Computed values

Crystal  Space group  Case  Theory  Remark  Result
Cu11Au7Si2  C2/m  (100) surface, slab: large  BEEF-vdW, on RPBE's structures  -  H adsorption energy (BEEF-vdW) 0.31 eV; O adsorption energy (BEEF-vdW) 1.92 eV; E_ads(H) − E_ads(O) (BEEF-vdW) -1.61 eV
AgCuMgSiTe3Se  P1  -  a search for surface states (r2SCAN+rVV10)  may differ on a face or cut of like energy; a learned potential puts a cut that couldn't be used 0.06 J/m² lower  computed energy depth to which empty surface states extend into the bandgap 0.35 eV; computed energy by which filled surface states extend into the bandgap 0.15 eV; computed total extent of surface states into the band gap 0.50 eV
Nd3SbTe3  #198  -  r2SCAN+rVV10  -  shear modulus 35 GPa; tensile modulus 88 GPa
Ca2CuO2I2  #128  -  r2SCAN+U+rVV10  -  sliding energy barrier 0.42 meV/Å²; barrier height for layer gliding (at the higher-barrier gap where there are two) 0.42 meV/Å²
Re5Al8  I4/mmm  -  DFT (r2SCAN)  the magnetic order is undecided  largest site-resolved magnetic moment 0.47 Bohr magnetons; magnetization 0.13 T; magnitude of the spin polarisation P at the Fermi energy 45 %; energy of the lowest non-ferromagnetic order relative to the ferromagnetic state -0.2 meV per magnetic atom
Pa4ZrN5  I4/m  -  DFT (PBEsol)  -  net magnetization 0.00 μ_B/atom
SrPd2As2  #129  (111) surface plane  DFT (r2SCAN)  -  surface energy 0.75 J m-2
MgGa2SiAs4  #121  -  hybrid DFT (HSE06)  -  computed Eg 1.53 eV
Sc8C3O  #164  no spin  DFT (r2SCAN)  -  density ρ 3.30 g cm⁻³; cohesive energy 5.77 eV per atom; electronic density of states at the Fermi level N(EF) 1.005 per eV per atom
Cs8Mg3Cd9Te4S12  Pc  (010) surface  r2SCAN+rVV10  -  surface energy 0.49 J m-2
MgIn2SnAs4  #121  -  r2SCAN+rVV10  -  density ρ 5.03 g cm⁻³; energy relative to competing phases 0 meV atom⁻¹; cohesive energy 3.23 eV per atom
CuSiAsTe  #31  -  DFT (r2SCAN)  -  formation enthalpy -0.09 eV per atom
lanthanum orthotantalate  #88  -  evGW0  -  computed Eg 7.79 eV
WMoGa2B2  #59  -  DFT (r2SCAN)  -  shear modulus 137 GPa; tensile modulus 345 GPa
Ni16Ag6As7  Fm-3m  -  DFT (r2SCAN)  -  density ρ 9.44 g cm⁻³; energy relative to competing phases 35 meV atom⁻¹; cohesive energy 4.00 eV per atom; electronic density of states at the Fermi level N(EF) 0.56 per eV per atom
K2CaBr4  #55  -  DFT (r2SCAN)  -  r2SCAN high-frequency relative permittivity 2.70